Calculated properties

Q: What does DFT-PBEsol give for InTi2Zn (P4/mmm, tetragonal)?
A: The energy of formation is -0.2 eV/atom.